In₂LuAlSe₆ (R3, no. 146); DFT-r2SCAN; calculated density: 6.081 g/cm3; mean nearest-neighbour (NN) spacing: 2.616 angstrom; lattice parameter a: 6.813 angstrom; unit cell dimension c: 18.45 angstrom; average distance from Se to its 4 nearest neighbors: 2.732 angstrom
LuAg₂In (I4/mmm, no. 139); DFT-PBEsol; calculated density: 10.66 g/cm3; mean nearest-neighbour (NN) spacing: 2.946 angstrom; ⟨d⟩ from the Lu site to its 8 NNs: 2.946 angstrom
PdMn7 (Fm-3m), -2% biaxial strain in the (001) plane; DFT-PBEsol (remark: doubtful); calculated density: 9.318 g/cm3; mean nearest-neighbour (NN) spacing: 2.445 angstrom; shortest Pd–X distance (X in the first shell): 2.445 angstrom; maximum distance from Pd to its first-shell neighbors: 2.517 angstrom; εzz (z normal to the (001) plane): 3.686 %
Ga₂AlP₂N (Cm, no. 8); DFT-r2SCAN; calculated density: 3.984 g/cm3; mean nearest-neighbour (NN) spacing: 2.080 angstrom; lattice parameter a: 12.03 angstrom; length of lattice vector b: 3.638 angstrom; unit cell dimension c: 5.079 angstrom; lattice parameter β (conventional cell): 114.7 deg